{"formula": "CuInGe2O6", "sg": "R3", "xc": "PBEsol", "compression modulus [GPa]": 169}
{"formula": "A15 Mo3Si", "sg": "Pm-3n", "xc": "PBEsol", "remark": "doubtful", "density of states within about 0.2 eV of the Fermi energy [states/eV per atom]": 0.409}
{"formula": "Na2CdSnS4", "sg": "I-4", "xc": "LDA", "V/N [Å³/atom]": 25.3}
{"formula": "GaPdRuZr", "sg": "F4̄3m, No. 216", "xc": "HISS", "lowest zone-center optical phonon frequency (negative if imaginary) [cm-1]": 146.6}